Simulation summary

When a surface Cu atom (bonded to 9 Cu, and to O of the adsorbate; 0.1 Å above the adsorbate-free surface's top heavy atom; one of 3 alike) beside adsorbed atomic O on pristine copper (111) substrate (coverage 1.14 per nm²) is calculated with r2SCAN on r2SCAN+rVV10 geometries, the Bader charge of Cu (ground state) is 0.25 e and the Bader charge of Cu (with the core hole, counting its charge) is 0.72 e.